Formula & Symmetry & System & Theory & Result \\
\hline
NaCa2LaF8 & I4/mmm & (112) surface & r²SCAN & E_surf 0.47 J/m² \\
Na3Co3MnO8 & R-3m & - & r2SCAN+U & magnetization M 0.00 μ_B/atom \\